{"compound": "polar orthorhombic (Pca21) Hf0.5Zr0.5O2 with La on 6.25% of the cation sites, Ti on 3.12% of the cation sites and compensating vacancies on 1.56% of the O sites", "system": "stress-free, one quasi-random Zr15Hf14La2TiO63 cell", "method": "r2SCAN", "remark": "not checked against measurements", "lattice constant a [Å]": 5.291, "lattice constant b [Å]": 5.075, "lattice constant c [Å]": 5.118}
{"compound": "α-Al2O3", "space_group": "R-3c", "system": "F on O's site next to interstitial H, charge -2, atom: O with 3 Al at 1.80 to 1.85 Å and 1 F at 2.29 Å, 2.3 Å from the defect", "method": "PBEsol ΔSCF on r²SCAN geometries", "remark": "such values missed their lab check", "core-level O 1s binding-energy shift (relative to the perfect crystal) [eV]": -1.60}